When the reaction Ta-O + HBr → Ta-Br + H-O of one molecule with one Ta-O bond in Ta2O5 in the amorphous state (post-reaction structure for one scissile bond (1.89 Å, chosen for a low TS), attacked Ta center bound to 5 O, leaving-group O to 2 Ta at 160° to the scissile bond) is calculated with r2SCAN+rVV10 (remark: a learned potential made the glass; the molecule splits at another bond first; the attacked bond doesn't fully break), the partial charge of the attacked tantalum from Bader analysis is 2.89 e, the QTAIM charge of the leaving O atom is -1.26 e, the Bader charge of the molecule-derived Br is -0.58 e and the Bader charge of the transferred hydrogen is 0.65 e.

We ran r2SCAN+rVV10 on the reaction Ta-N + H2S → Ta-SH + H-N of one molecule with one Ta-N bond in amorphous Ta3N5 (at one 1.94 Å bond picked for a low product, with the attacked Ta bonded to 5 N, and the leaving N to 3 Ta at angles of 100° and 102° to the bond, in the product) (remark: a learned potential made the glass; other bonds change too; the molecule falls apart with no barrier; the attacked bond doesn't fully break) and found that its partial charge of the attacked tantalum from Bader analysis is 2.61 e, its QTAIM charge of the leaving N atom is -1.48 e, its Bader charge of the molecule-derived S is -0.57 e and its Bader charge of the transferred hydrogen is 0.45 e.